Calculated properties

| formula | symmetry | method | remark | electron effective mass m* [m0] |
|---|---|---|---|---|
| Mg4Ca3BaP4H4 | I4mm, tetragonal | PBEsol | - | 0.39 |
| NbTaSr3O8 | R3m, rhombohedral | LDA | - | 0.43 |
| Cd2Zn2SSe2Te | Amm2, orthorhombic | vdW-DF-C09 | - | 0.09 |
| ScRb2SbTe4 | P2/m, monoclinic | PBEsol | - | 0.20 |
| Hg2Zn3Se5 | Imm2 | PBEsol | doubtful: the gap is so narrow that the bands may be inverted | 0.03 |
| Cu2Na2Rb2SbP | Pm, monoclinic | PBEsol | doubtful: the gap is so narrow that the bands may be inverted | 0.23 |
| Bi2PtRbCs | Cmcm, orthorhombic | PBEsol | - | 0.16 |
| Sc2SbAsS6 | Pm, monoclinic | HSE06+D3(BJ) | - | 0.66 |